DFT results

RPA@r²SCAN run on MgCrN2 in P63/mmc, No. 194 finished: heat of formation = -0.8 eV per atom
BEEF-vdW run on Mn3Co in P-6m2, No. 187 (remark: doubtful: it includes the strain energy of another functional's geometry) finished: heat of formation = 0.1 eV per atom
r²SCAN+SOC run on Nb6TeS in Pm-3, No. 200, 1 + 1 superlattice finished: heat of formation = -0.2 eV per atom
DFT-r2SCAN run on PbSn2S2Te in Cmc21 finished: heat of formation = -0.4 eV per atom